Relaxed structures from a DFT study of interstitial C at the Si core of the basal 90° Shockley partial in SiC (P63mc)

They can include metastable forms and reference structures, such as a clean host or a free molecule. Learned potentials proposed many of the starting structures, and made any amorphous part.

The defect in the dipole's cell (C449Si448, charge -2), relaxed in r2SCAN:
897
Lattice="19.5304 -20.1947 -1.4829 17.7455 20.1947 1.5496 0 0 12.3107" pbc="T T T"
C 7.014 -2.98 -0.084
Si 5.336 -2.254 -0.098
C 19.109 -17.969 -0.006
Si 20.902 -17.345 -0.017
C 15.695 -15.422 0.013
C 20.987 -15.45 0.002
Si 17.464 -14.801 0.012
Si 22.777 -14.824 0.003
C 17.503 -12.906 0.024
C 22.817 -12.919 0.025
Si 15.738 -12.277 0.027
Si 21.044 -12.283 0.025
Si 26.39 -12.31 0.045
C 10.431 -10.417 0.026
C 15.739 -10.396 0.038
C 21.056 -10.388 0.039
C 26.401 -10.395 0.049
Si 13.965 -9.782 0.037
Si 19.276 -9.757 0.041
Si 24.623 -9.739 0.045
C 8.65 -7.953 0.003
Si 10.423 -7.36 0.036
C 31.821 -5.32 0.044
Si 6.937 -4.854 -0.033
C 33.748 -2.813 0.025
C 28.177 -2.592 0.047
Si 31.972 -2.147 0.031
Si 26.222 -2.049 0.049
C 13.944 -7.901 0.05
C 19.255 -7.86 0.054
C 24.621 -7.825 0.053
C 29.979 -7.83 0.054
Si 15.699 -7.259 0.057
Si 21.03 -7.222 0.055
Si 26.405 -7.162 0.059
C 10.414 -5.509 0.059
C 15.647 -5.375 0.075
C 20.976 -5.333 0.067
C 26.39 -5.243 0.065
Si 12.141 -4.821 0.079
Si 17.396 -4.726 0.074
Si 22.751 -4.677 0.07
Si 28.188 -4.559 0.056
C 12.085 -2.935 0.123
C 17.276 -2.834 0.09
C 22.631 -2.787 0.082
Si 15.483 -2.219 0.107
Si 20.803 -2.18 0.082
C 15.248 -0.334 0.133
C 20.564 -0.298 0.092
Si 18.765 0.324 0.097
Si 10.322 -2.409 0.152
Si 13.425 0.278 0.185
C 9.897 -0.575 0.448
C 8.31 -0.559 1.101
Si 26.831 0.62 1.072
Si 7.892 -2.393 1.441
C 2.935 -0.318 1.429
Si 4.76 0.293 1.375
C 4.94 2.184 1.438
Si 6.778 2.769 1.441
Si 18.245 -17.334 1.537
C 23.659 -15.47 1.537
C 18.332 -15.441 1.547
Si 20.111 -14.811 1.545
Si 7.769 -7.353 1.536
C 7.782 -5.496 1.52
C 4.441 -2.875 1.453
Si 2.716 -2.213 1.462
C 34.895 -0.292 1.549
C 29.689 -0.191 1.544
Si 36.688 0.333 1.537
C 26.436 2.398 1.502
Si 28.178 3.02 1.548
C 6.821 4.677 1.495
Si 10.432 10.441 1.544
C 15.804 12.309 1.537
C 21.102 12.284 1.534
Si 17.586 12.932 1.533
Si 22.874 12.886 1.534
Si 12.245 12.977 1.537
C 17.649 14.824 1.517
C 22.912 14.763 1.513
Si 14.103 15.487 1.522
Si 19.438 15.452 1.509
C 19.56 17.349 1.481
Si 17.814 17.996 1.491
Si 14.828 -14.786 1.553
C 14.858 -12.898 1.563
C 20.154 -12.911 1.561
C 25.49 -12.944 1.577
Si 13.091 -12.277 1.565
Si 18.385 -12.282 1.564
Si 23.715 -12.29 1.568
C 13.09 -10.407 1.573
C 18.392 -10.392 1.577
C 23.729 -10.387 1.58
Si 11.315 -9.811 1.568
Si 16.616 -9.765 1.579
Si 21.948 -9.746 1.58
Si 27.294 -9.741 1.591
C 11.304 -7.947 1.576
C 16.592 -7.874 1.593
C 21.937 -7.842 1.591
C 27.302 -7.819 1.593
Si 13.056 -7.301 1.591
Si 18.357 -7.24 1.595
Si 23.72 -7.192 1.594
Si 29.088 -7.17 1.591
C 13.021 -5.426 1.614
C 18.299 -5.353 1.609
C 23.685 -5.292 1.604
C 29.109 -5.253 1.587
Si 9.545 -4.92 1.599
Si 14.755 -4.753 1.618
Si 20.061 -4.708 1.608
Si 30.932 -4.659 1.584
Si 25.475 -4.601 1.617
C 14.651 -2.86 1.645
C 19.936 -2.818 1.618
C 31.017 -2.766 1.57
C 25.394 -2.687 1.623
Si 18.13 -2.2 1.627
Si 34.675 -2.185 1.56
Si 23.526 -2.13 1.62
Si 29.208 -2.045 1.594
C 17.91 -0.315 1.636
C 23.253 -0.256 1.622
Si 21.439 0.343 1.621
Si 31.44 0.383 1.553
C 10.508 2.084 1.644
C 15.933 2.203 1.631
C 21.245 2.235 1.6
C 31.598 2.279 1.558
Si 12.302 2.769 1.638
Si 17.698 2.838 1.613
Si 22.988 2.882 1.588
Si 33.363 2.881 1.557
C 12.235 4.672 1.596
C 17.611 4.728 1.59
C 22.918 4.769 1.575
C 28.184 4.874 1.564
Si 8.627 5.289 1.559
Si 14.02 5.332 1.592
Si 19.379 5.366 1.582
Si 24.67 5.42 1.572
Si 29.951 5.448 1.564
C 8.637 7.219 1.554
C 13.992 7.239 1.571
C 19.338 7.26 1.568
C 24.644 7.298 1.569
C 29.957 7.321 1.573
Si 12.205 7.866 1.566
Si 17.559 7.88 1.567
Si 22.872 7.891 1.565
Si 28.18 7.915 1.572
C 12.209 9.776 1.551
C 17.552 9.772 1.553
C 22.858 9.766 1.555
Si 15.778 10.408 1.551
Si 21.091 10.396 1.55
Si 26.399 10.376 1.562
C 9.559 -3.089 1.662
Si 12.868 -2.261 1.671
Si 16.103 0.309 1.66
C 12.573 -0.378 1.752
Si 10.704 0.185 1.886
C 27.153 -0.186 2.614
Si 7.492 0.207 2.75
C 5.622 -0.36 2.884
Si 6.937 -4.854 3.045
C 7.014 -2.98 2.993
Si 5.336 -2.254 2.979
Si 2.075 0.321 2.98
C 7.685 2.105 2.969
C 2.244 2.214 2.999
Si 4.056 2.827 2.986
Si 5.931 5.335 3.036
Si 22.073 15.422 3.044
C 16.904 17.362 3.036
C 19.108 -17.97 3.072
Si 20.901 -17.345 3.061
C 20.987 -15.45 3.08
C 15.689 -15.427 3.09
Si 17.46 -14.804 3.088
Si 22.777 -14.825 3.081
C 17.501 -12.908 3.1
C 22.817 -12.92 3.102
Si 15.736 -12.281 3.103
Si 21.044 -12.283 3.102
Si 26.391 -12.311 3.122
C 10.431 -10.419 3.103
C 15.738 -10.398 3.115
C 21.056 -10.388 3.115
C 26.402 -10.397 3.127
Si 13.964 -9.783 3.115
Si 19.276 -9.757 3.118
Si 24.623 -9.741 3.122
C 8.65 -7.954 3.08
C 13.944 -7.902 3.128
C 19.256 -7.86 3.131
C 24.622 -7.828 3.13
C 29.979 -7.832 3.135
Si 10.423 -7.36 3.114
Si 15.699 -7.259 3.134
Si 21.031 -7.222 3.132
Si 26.407 -7.167 3.134
C 10.414 -5.51 3.136
C 20.977 -5.333 3.142
C 26.403 -5.259 3.143
C 31.822 -5.323 3.125
Si 22.753 -4.678 3.142
Si 28.219 -4.603 3.146
C 22.634 -2.788 3.146
C 33.75 -2.815 3.104
Si 31.975 -2.153 3.107
Si 26.371 -1.978 3.132
C 32.265 -0.267 3.094
Si 34.045 0.344 3.091
Si 28.823 0.462 3.05
C 34.212 2.238 3.093
C 23.856 2.283 3.126
C 28.983 2.354 3.095
Si 9.544 2.693 3.136
Si 20.357 2.851 3.138
Si 25.594 2.905 3.099
Si 30.746 2.921 3.096
C 9.528 4.626 3.115
C 14.933 4.71 3.134
C 20.273 4.741 3.122
C 25.557 4.799 3.103
C 30.808 4.806 3.102
Si 11.32 5.298 3.127
Si 16.709 5.354 3.126
Si 22.032 5.381 3.114
Si 27.303 5.453 3.105
C 11.311 7.22 3.107
C 16.67 7.253 3.109
C 21.994 7.27 3.104
C 27.295 7.322 3.109
Si 9.532 7.868 3.093
Si 14.885 7.873 3.107
Si 20.221 7.883 3.104
Si 25.522 7.906 3.105
C 9.539 9.787 3.083
C 14.884 9.772 3.092
C 20.209 9.769 3.092
C 25.513 9.771 3.1
Si 13.107 10.417 3.089
Si 18.44 10.404 3.089
Si 23.741 10.383 3.092
C 13.131 12.326 3.078
C 18.46 12.3 3.074
C 23.742 12.258 3.077
Si 14.922 12.945 3.074
Si 20.236 12.918 3.07
C 14.982 14.839 3.062
C 20.293 14.807 3.051
Si 16.781 15.466 3.054
C 15.646 -5.375 3.152
Si 12.141 -4.821 3.156
Si 17.396 -4.726 3.151
C 12.084 -2.935 3.2
C 17.275 -2.835 3.165
C 28.255 -2.709 3.152
Si 10.322 -2.409 3.229
Si 15.482 -2.219 3.183
Si 20.808 -2.181 3.152
C 15.247 -0.334 3.208
C 20.573 -0.3 3.152
Si 18.771 0.324 3.165
Si 24.112 0.402 3.171
C 13.241 2.17 3.187
C 18.6 2.217 3.151
Si 15.017 2.818 3.166
Si 13.425 0.278 3.262
C 9.896 -0.575 3.526
C 25.859 -0.191 3.462
C 8.31 -0.559 4.178
C 4.441 -2.876 4.531
Si 7.892 -2.393 4.519
Si 2.716 -2.213 4.54
C 2.936 -0.318 4.508
Si 4.76 0.293 4.453
C 4.94 2.184 4.516
Si 6.778 2.769 4.519
Si 18.241 -17.335 4.613
C 23.659 -15.47 4.615
C 18.33 -15.442 4.624
Si 14.828 -14.785 4.631
Si 20.11 -14.812 4.622
C 14.858 -12.897 4.641
C 20.154 -12.912 4.638
Si 13.09 -12.28 4.642
Si 18.384 -12.283 4.641
Si 23.715 -12.291 4.646
Si 11.315 -9.812 4.645
Si 7.769 -7.353 4.613
C 7.782 -5.496 4.598
Si 34.674 -2.186 4.639
C 34.891 -0.293 4.63
C 29.634 -0.211 4.599
Si 36.686 0.332 4.617
Si 31.407 0.373 4.623
C 31.582 2.268 4.633
Si 33.352 2.875 4.631
Si 28.164 2.997 4.644
C 6.821 4.677 4.573
C 28.179 4.859 4.64
Si 8.627 5.289 4.637
Si 24.671 5.414 4.64
Si 29.944 5.438 4.643
C 8.638 7.219 4.631
C 13.992 7.239 4.649
C 19.338 7.26 4.645
C 24.644 7.294 4.639
Si 12.205 7.865 4.644
Si 17.559 7.88 4.645
Si 22.872 7.889 4.641
Si 28.18 7.912 4.649
C 12.209 9.775 4.629
C 17.552 9.772 4.631
C 22.859 9.765 4.632
Si 10.432 10.439 4.623
Si 15.778 10.408 4.629
Si 21.092 10.395 4.628
Si 26.4 10.375 4.639
C 15.803 12.309 4.615
C 21.102 12.283 4.612
Si 17.586 12.932 4.611
Si 22.874 12.885 4.612
Si 12.245 12.974 4.616
C 17.649 14.824 4.595
C 22.911 14.763 4.591
Si 14.103 15.485 4.6
Si 19.438 15.452 4.586
C 19.56 17.349 4.559
Si 17.815 17.996 4.57
C 18.014 19.892 4.555
C 25.49 -12.945 4.654
C 13.09 -10.409 4.65
C 18.391 -10.393 4.654
C 23.728 -10.388 4.657
Si 16.616 -9.766 4.656
Si 21.946 -9.749 4.658
Si 27.294 -9.744 4.669
C 11.304 -7.947 4.653
C 16.591 -7.875 4.67
C 21.933 -7.848 4.669
C 27.302 -7.823 4.673
Si 13.056 -7.301 4.668
Si 18.356 -7.24 4.672
Si 23.714 -7.2 4.67
Si 29.089 -7.179 4.682
C 13.021 -5.426 4.691
C 18.298 -5.353 4.685
C 23.674 -5.309 4.677
C 29.113 -5.27 4.688
Si 9.545 -4.92 4.677
Si 14.755 -4.753 4.695
Si 20.061 -4.708 4.682
Si 30.935 -4.667 4.668
Si 25.465 -4.63 4.683
C 9.559 -3.089 4.74
C 14.651 -2.86 4.722
C 19.934 -2.818 4.688
C 25.384 -2.757 4.681
C 31.027 -2.773 4.661
Si 12.869 -2.261 4.748
Si 18.129 -2.2 4.7
Si 23.529 -2.146 4.677
Si 29.229 -2.076 4.654
C 17.909 -0.315 4.705
C 23.217 -0.269 4.683
Si 16.102 0.309 4.733
Si 21.424 0.337 4.685
C 10.508 2.084 4.721
C 15.932 2.202 4.706
C 21.243 2.233 4.676
C 26.429 2.383 4.686
Si 12.302 2.769 4.715
Si 17.698 2.838 4.688
Si 22.987 2.88 4.666
C 12.236 4.672 4.674
C 17.611 4.728 4.666
C 22.918 4.767 4.655
Si 14.02 5.332 4.669
Si 19.379 5.366 4.658
C 29.955 7.315 4.65
C 12.574 -0.378 4.829
Si 10.705 0.185 4.963
Si 26.568 0.535 4.992
Si 7.493 0.207 5.827
C 5.622 -0.36 5.962
C 7.686 2.105 6.047
C 19.106 -17.97 6.148
Si 20.901 -17.345 6.138
Si 6.937 -4.854 6.122
C 7.014 -2.98 6.071
Si 5.336 -2.254 6.057
Si 2.075 0.321 6.058
Si 28.768 0.521 6.108
C 2.244 2.213 6.077
Si 4.056 2.827 6.064
Si 5.931 5.335 6.114
Si 20.236 12.918 6.148
C 14.982 14.839 6.141
C 20.293 14.808 6.129
Si 22.073 15.422 6.122
Si 16.781 15.466 6.132
C 16.904 17.362 6.115
C 20.986 -15.451 6.156
C 15.69 -15.427 6.168
Si 17.46 -14.804 6.166
Si 22.777 -14.825 6.158
C 17.501 -12.908 6.178
C 22.817 -12.92 6.18
Si 15.736 -12.28 6.181
Si 21.043 -12.284 6.18
Si 26.391 -12.311 6.201
C 10.43 -10.419 6.18
C 15.738 -10.398 6.192
C 21.055 -10.39 6.193
C 26.402 -10.397 6.205
Si 13.964 -9.783 6.192
Si 19.275 -9.758 6.195
Si 24.622 -9.743 6.2
C 8.65 -7.953 6.157
C 13.944 -7.902 6.205
C 19.253 -7.862 6.208
C 24.619 -7.831 6.208
C 29.981 -7.836 6.22
Si 10.423 -7.36 6.191
Si 15.699 -7.259 6.211
Si 21.028 -7.225 6.209
Si 26.406 -7.174 6.213
C 10.415 -5.51 6.214
C 15.647 -5.375 6.23
C 20.972 -5.336 6.219
C 26.392 -5.267 6.222
C 31.823 -5.324 6.208
Si 12.142 -4.821 6.234
Si 17.396 -4.726 6.228
Si 22.747 -4.684 6.214
Si 28.185 -4.573 6.211
C 17.277 -2.834 6.241
C 22.622 -2.794 6.214
C 33.748 -2.814 6.185
C 28.175 -2.604 6.206
Si 20.799 -2.181 6.224
Si 31.973 -2.152 6.19
Si 26.197 -2.073 6.234
C 20.55 -0.3 6.22
C 32.239 -0.266 6.167
Si 18.759 0.323 6.236
Si 34.029 0.345 6.166
C 18.595 2.218 6.227
C 34.205 2.237 6.169
C 23.844 2.266 6.213
C 29.002 2.385 6.178
Si 9.544 2.693 6.213
Si 15.016 2.818 6.242
Si 20.351 2.852 6.213
Si 30.754 2.927 6.177
Si 25.555 2.971 6.211
C 9.528 4.626 6.193
C 14.933 4.71 6.212
C 20.27 4.741 6.198
C 25.538 4.837 6.189
C 30.811 4.809 6.18
Si 11.32 5.297 6.204
Si 16.709 5.354 6.203
Si 22.03 5.383 6.191
Si 27.3 5.452 6.182
C 11.312 7.219 6.185
C 16.671 7.253 6.186
C 21.994 7.272 6.182
C 27.295 7.321 6.185
Si 9.532 7.867 6.171
Si 14.886 7.873 6.185
Si 20.22 7.884 6.181
Si 25.52 7.904 6.18
C 9.54 9.786 6.162
C 14.884 9.771 6.17
C 20.208 9.769 6.169
C 25.512 9.77 6.177
Si 13.107 10.417 6.167
Si 18.439 10.404 6.167
Si 23.74 10.383 6.169
C 13.131 12.325 6.157
C 18.46 12.3 6.152
C 23.742 12.259 6.155
Si 14.922 12.945 6.153
C 12.085 -2.935 6.278
Si 10.322 -2.409 6.307
Si 15.483 -2.219 6.26
C 15.248 -0.334 6.284
Si 13.426 0.278 6.338
Si 23.983 0.364 6.262
C 13.241 2.17 6.265
C 25.713 -0.243 6.384
C 9.897 -0.575 6.603
C 8.31 -0.559 7.256
Si 4.76 0.293 7.53
C 4.441 -2.875 7.608
Si 7.892 -2.393 7.596
Si 2.717 -2.213 7.618
C 2.936 -0.318 7.585
C 4.94 2.184 7.593
Si 6.778 2.769 7.596
C 19.56 17.349 7.637
Si 17.814 17.996 7.648
C 18.013 19.891 7.633
Si 18.244 -17.335 7.69
C 23.659 -15.47 7.693
C 18.332 -15.441 7.701
Si 14.829 -14.784 7.708
Si 20.111 -14.812 7.699
C 14.858 -12.896 7.718
C 20.154 -12.912 7.716
C 25.49 -12.945 7.732
Si 13.091 -12.278 7.718
Si 18.385 -12.283 7.718
Si 23.714 -12.291 7.723
C 13.09 -10.408 7.727
C 18.391 -10.393 7.731
C 23.728 -10.388 7.736
Si 11.314 -9.811 7.722
Si 16.616 -9.765 7.733
Si 21.945 -9.751 7.735
Si 27.294 -9.744 7.748
C 11.304 -7.947 7.731
C 16.591 -7.874 7.747
C 21.929 -7.851 7.746
Si 7.769 -7.353 7.691
Si 13.056 -7.3 7.745
Si 18.356 -7.24 7.749
Si 23.71 -7.205 7.747
C 7.782 -5.496 7.675
Si 30.927 -4.656 7.743
C 31.003 -2.761 7.732
Si 34.672 -2.185 7.717
Si 29.198 -2.033 7.73
C 34.883 -0.292 7.704
C 29.602 -0.186 7.69
Si 36.682 0.332 7.692
Si 31.384 0.376 7.702
C 31.585 2.269 7.712
C 26.406 2.393 7.742
Si 22.971 2.88 7.746
Si 33.352 2.875 7.71
Si 28.151 2.991 7.72
C 6.821 4.676 7.651
C 17.61 4.728 7.744
C 22.91 4.769 7.733
C 28.174 4.858 7.719
Si 8.627 5.289 7.714
Si 14.021 5.331 7.747
Si 19.377 5.366 7.736
Si 24.659 5.431 7.726
Si 29.942 5.437 7.721
C 8.638 7.219 7.709
C 13.993 7.238 7.727
C 19.338 7.26 7.722
C 24.639 7.305 7.721
C 29.954 7.314 7.728
Si 12.206 7.864 7.722
Si 17.559 7.88 7.722
Si 22.868 7.895 7.719
Si 28.179 7.913 7.726
C 12.21 9.774 7.708
C 17.551 9.772 7.708
C 22.856 9.769 7.71
Si 10.433 10.437 7.704
Si 15.778 10.408 7.707
Si 21.09 10.397 7.705
Si 26.399 10.376 7.716
C 15.803 12.309 7.694
C 21.102 12.285 7.69
Si 17.586 12.933 7.689
Si 22.874 12.886 7.689
Si 12.246 12.973 7.697
C 17.649 14.824 7.673
C 22.911 14.764 7.668
Si 14.103 15.485 7.68
Si 19.438 15.452 7.664
C 27.301 -7.822 7.752
Si 29.083 -7.166 7.753
C 13.021 -5.425 7.769
C 18.297 -5.353 7.763
C 23.663 -5.314 7.756
C 29.098 -5.236 7.753
Si 9.545 -4.92 7.754
Si 14.756 -4.753 7.773
Si 20.059 -4.709 7.76
Si 25.446 -4.647 7.757
C 9.559 -3.089 7.818
C 14.653 -2.859 7.8
C 19.932 -2.817 7.766
C 25.331 -2.765 7.767
Si 12.87 -2.261 7.826
Si 18.127 -2.198 7.778
Si 23.47 -2.15 7.762
C 17.905 -0.314 7.784
C 23.117 -0.282 7.771
Si 16.1 0.309 7.811
Si 21.366 0.338 7.768
C 10.508 2.084 7.799
C 15.93 2.203 7.784
C 21.226 2.235 7.756
Si 12.303 2.769 7.793
Si 17.695 2.838 7.766
C 12.236 4.672 7.752
C 12.576 -0.378 7.907
Si 26.571 0.511 7.855
Si 10.706 0.185 8.041
Si 7.493 0.207 8.905
C 5.622 -0.36 9.039
C 7.014 -2.98 9.149
Si 5.336 -2.254 9.135
Si 2.074 0.322 9.134
C 7.686 2.105 9.125
Si 4.056 2.827 9.141
C 19.107 -17.969 9.226
Si 20.901 -17.345 9.216
C 20.987 -15.45 9.234
C 15.695 -15.423 9.245
Si 17.464 -14.802 9.242
Si 22.777 -14.825 9.236
C 8.65 -7.952 9.236
Si 6.938 -4.854 9.2
C 32.234 -0.263 9.243
Si 34.027 0.347 9.242
Si 28.713 0.521 9.25
C 2.244 2.214 9.154
C 34.21 2.239 9.245
Si 5.931 5.335 9.191
Si 9.532 7.867 9.249
C 9.539 9.785 9.241
C 14.884 9.771 9.248
C 20.207 9.77 9.247
Si 13.107 10.417 9.245
Si 18.439 10.405 9.244
Si 23.739 10.385 9.247
C 13.132 12.325 9.236
C 18.46 12.3 9.229
C 23.741 12.26 9.232
Si 14.923 12.945 9.231
Si 20.236 12.919 9.225
C 14.983 14.839 9.22
C 20.293 14.808 9.206
Si 22.073 15.422 9.199
Si 16.781 15.466 9.211
C 16.903 17.363 9.193
C 17.503 -12.906 9.256
C 22.817 -12.92 9.258
Si 15.738 -12.277 9.257
Si 21.043 -12.284 9.258
Si 26.39 -12.311 9.278
C 10.43 -10.417 9.258
C 15.739 -10.395 9.269
C 21.054 -10.39 9.272
C 26.401 -10.396 9.283
Si 13.965 -9.781 9.269
Si 19.275 -9.758 9.273
Si 24.622 -9.742 9.278
C 13.944 -7.901 9.283
C 19.252 -7.862 9.286
C 24.619 -7.829 9.286
C 29.977 -7.826 9.292
Si 10.423 -7.36 9.269
Si 15.7 -7.259 9.289
Si 21.026 -7.226 9.287
Si 26.405 -7.17 9.29
C 10.415 -5.509 9.292
C 15.647 -5.374 9.308
C 20.968 -5.337 9.298
C 26.387 -5.258 9.295
C 31.819 -5.319 9.281
Si 12.142 -4.821 9.311
Si 17.397 -4.725 9.306
Si 22.741 -4.687 9.297
Si 28.18 -4.557 9.288
C 17.279 -2.833 9.321
C 22.608 -2.799 9.305
C 33.742 -2.812 9.26
C 28.164 -2.584 9.281
Si 15.484 -2.218 9.339
Si 20.787 -2.181 9.309
Si 26.188 -2.056 9.293
Si 31.964 -2.147 9.263
C 20.53 -0.3 9.314
C 25.674 -0.239 9.279
Si 18.748 0.324 9.324
Si 23.957 0.367 9.294
C 13.242 2.17 9.343
C 18.589 2.218 9.307
C 23.839 2.268 9.283
C 28.997 2.385 9.252
Si 9.544 2.693 9.291
Si 15.017 2.818 9.322
Si 20.344 2.854 9.294
Si 30.752 2.925 9.251
Si 25.553 2.971 9.268
C 9.528 4.626 9.271
C 14.933 4.71 9.29
C 20.267 4.743 9.277
C 25.535 4.841 9.264
C 30.811 4.809 9.258
Si 11.32 5.297 9.282
Si 16.709 5.354 9.281
Si 22.025 5.385 9.27
Si 27.297 5.458 9.258
C 11.312 7.219 9.262
C 16.671 7.253 9.264
C 21.992 7.274 9.26
C 27.293 7.325 9.263
Si 14.886 7.873 9.263
Si 20.219 7.885 9.259
Si 25.519 7.911 9.259
C 25.512 9.775 9.255
C 12.085 -2.935 9.356
Si 10.322 -2.409 9.385
C 15.25 -0.333 9.364
Si 13.427 0.278 9.417
C 9.897 -0.575 9.681
C 8.31 -0.559 10.334
Si 4.76 0.293 10.608
C 4.441 -2.875 10.686
Si 7.892 -2.393 10.674
Si 2.717 -2.213 10.696
C 2.935 -0.317 10.662
Si 26.588 0.508 10.681
C 4.94 2.184 10.671
Si 6.778 2.769 10.674
C 6.821 4.676 10.728
C 22.912 14.764 10.746
Si 19.438 15.453 10.742
C 19.56 17.35 10.715
Si 17.815 17.996 10.725
C 18.012 19.892 10.708
Si 18.246 -17.333 10.769
C 23.659 -15.47 10.77
C 18.333 -15.439 10.78
Si 14.84 -14.771 10.786
Si 20.111 -14.811 10.778
C 14.864 -12.888 10.796
C 20.155 -12.911 10.794
C 25.49 -12.944 10.81
Si 13.093 -12.276 10.796
Si 18.385 -12.282 10.797
Si 23.714 -12.291 10.801
C 13.09 -10.406 10.805
C 18.391 -10.392 10.81
C 23.728 -10.387 10.814
Si 11.315 -9.811 10.801
Si 16.616 -9.765 10.812
Si 21.945 -9.75 10.813
Si 27.293 -9.74 10.825
C 11.304 -7.946 10.809
C 16.591 -7.874 10.826
C 21.931 -7.848 10.824
C 27.3 -7.815 10.829
Si 7.769 -7.353 10.769
Si 13.056 -7.3 10.823
Si 18.356 -7.24 10.828
Si 23.711 -7.201 10.827
Si 29.083 -7.161 10.828
C 7.782 -5.495 10.753
C 13.021 -5.425 10.846
C 18.298 -5.353 10.843
C 23.666 -5.309 10.835
C 29.097 -5.232 10.825
Si 9.545 -4.92 10.832
Si 20.06 -4.708 10.842
Si 30.927 -4.652 10.818
Si 25.448 -4.636 10.834
C 25.339 -2.753 10.835
C 31.004 -2.757 10.807
Si 34.672 -2.185 10.793
Si 23.478 -2.144 10.841
Si 29.203 -2.025 10.817
C 23.143 -0.275 10.841
C 34.888 -0.291 10.778
C 29.636 -0.177 10.784
Si 21.38 0.339 10.848
Si 36.684 0.333 10.768
Si 31.413 0.383 10.788
C 21.228 2.236 10.832
C 31.599 2.277 10.787
C 26.421 2.392 10.791
Si 17.696 2.838 10.847
Si 22.972 2.882 10.819
Si 33.363 2.879 10.785
Si 28.165 3.009 10.786
C 12.236 4.672 10.829
C 17.61 4.728 10.824
C 22.911 4.771 10.808
C 28.177 4.87 10.796
Si 8.627 5.289 10.792
Si 14.02 5.332 10.825
Si 19.377 5.366 10.816
Si 24.657 5.44 10.798
Si 29.947 5.445 10.798
C 8.637 7.218 10.787
C 13.992 7.239 10.805
C 19.338 7.261 10.801
C 24.638 7.311 10.797
C 29.955 7.32 10.805
Si 12.205 7.866 10.799
Si 17.559 7.88 10.801
Si 22.867 7.897 10.797
Si 28.18 7.916 10.803
C 12.208 9.777 10.785
C 17.552 9.772 10.786
C 22.856 9.771 10.788
Si 10.431 10.442 10.779
Si 15.778 10.408 10.784
Si 21.09 10.398 10.783
Si 26.399 10.377 10.795
C 15.804 12.309 10.771
C 21.101 12.285 10.767
Si 17.587 12.933 10.766
Si 22.874 12.886 10.767
Si 12.245 12.978 10.772
C 17.65 14.825 10.751
Si 14.101 15.487 10.756
Si 14.756 -4.753 10.851
C 9.559 -3.089 10.895
C 14.652 -2.859 10.878
C 19.934 -2.817 10.853
Si 12.87 -2.261 10.904
Si 18.128 -2.199 10.862
C 17.907 -0.314 10.873
Si 16.101 0.309 10.895
C 10.508 2.084 10.877
C 15.931 2.203 10.864
Si 12.302 2.769 10.871
C 12.575 -0.378 10.985
Si 10.705 0.185 11.119
Si 7.492 0.207 11.983
C 5.622 -0.359 12.117
C 25.753 -0.23 12.216
Si 2.075 0.322 12.211
C 7.685 2.105 12.202
C 2.244 2.214 12.232
Si 4.056 2.827 12.219
C 32.263 -0.263 12.323
Si 34.044 0.346 12.321
Si 24.017 0.379 12.348
Si 28.89 0.583 12.33
C 34.213 2.24 12.325
C 29.051 2.442 12.318
Si 25.557 2.99 12.314
Si 30.79 2.96 12.324
C 9.528 4.626 12.348
C 30.828 4.833 12.335
C 25.538 4.851 12.329
Si 5.931 5.335 12.269
Si 22.03 5.385 12.348
Si 27.301 5.462 12.335
C 11.311 7.22 12.34
C 16.67 7.253 12.342
C 21.994 7.273 12.338
C 27.296 7.328 12.341
Si 9.531 7.868 12.326
Si 14.885 7.873 12.341
Si 20.22 7.884 12.337
Si 25.52 7.908 12.339
C 9.538 9.788 12.317
C 14.884 9.772 12.326
C 20.208 9.77 12.325
C 25.512 9.773 12.334
Si 13.107 10.418 12.322
Si 18.44 10.404 12.322
Si 23.74 10.384 12.325
C 13.132 12.326 12.311
C 18.46 12.3 12.307
C 23.741 12.26 12.31
Si 14.922 12.946 12.308
Si 20.236 12.919 12.303
C 14.982 14.84 12.295
C 20.293 14.808 12.284
Si 22.073 15.422 12.277
Si 16.781 15.466 12.287
C 16.903 17.363 12.269
C 13.241 2.17 12.421
C 18.597 2.218 12.387
C 23.851 2.276 12.351
Si 9.544 2.693 12.369
Si 15.016 2.818 12.4
Si 20.352 2.853 12.374
C 14.933 4.71 12.368
C 20.271 4.742 12.356
Si 11.32 5.298 12.36
Si 16.709 5.354 12.36
C 18.013 19.892 13.786
